Computed values

compound & symmetry & functional & shear modulus G [GPa] & Young's modulus of elasticity [GPa] & lateral contraction ratio ν & volumetric mass density [g/cm^3] & bulk modulus [GPa] & universal elastic anisotropy (AU) \\
\hline
Sc5Co4Ga & P4/mmm & DFT-r2SCAN & 63.4 & 156 & 0.23 & 5.43 & 95.2 & 0.02 \\